Calculated properties

| compound | symmetry | method | V/N [Å^3/atom] |
|---|---|---|---|
| orthorhombic Ni6PdPt5 | Immm | r2SCAN | 13 |